First-principles data

Formula  Space group  Theory  Remark  Bulk over shear modulus  Longitudinal sound speed [km/s]  Transverse sound speed [km/s]  Mean sound speed [km/s]  Debye temperature [K]  Minimum lattice thermal conductivity [W/(m K)]
monoclinic Ir1 La4 Sn2  C2/m, no. 12  DFT (r2SCAN)  metallic, and in good metals electrons carry most of the heat  2.30  3.41  1.79  2.00  189  0.39
CsRb2PdF5  P4/mbm  DFT (r2SCAN)  -  2.10  3.19  1.72  1.92  210  0.50